At the rev-vdW-DF2 level, the reaction between the adsorbates Ti(N(CH₃)₂)2Cl₂ and AlI₂ that leaves Ti(N(CH₃)₂)2Cl and AlClI₂ bound to the aluminum-terminated (110) face of gamma-TiAl shows a TS Ti···Cl distance (bond cleavage) of 3.41 Å, a transition-state Cl–Al distance for the bond being formed of 3.81 Å, a ν_imag of the transition state (magnitude, slab frozen) of 78 cm-1, a total net Bader charge of the adsorbed species in the TS geometry of -2.66 e and a change in forward activation energy on including zero-point energy of -0.03 eV.